Formula	Symmetry	Case	Method	Surface energy per unit area [J/m2]	experimental value
SiO2 (silica)	Cc	(010) surface plane, 13.2 Å slab	PBE	1.76	SiO2 (amorphous): mean surface energy 0.26 J/m² (296 K, total surface energy, anhydrous, heat of solution)
YSc2N3	Immm	(010) surface plane, 4.6 Å slab	SevenNet-0 (machine-learned potential)	1.03	-